Computed values

Mn2GeO4 (space group Pnma) / r²SCAN / shear elastic modulus: 44 GPa / Young modulus: 118 GPa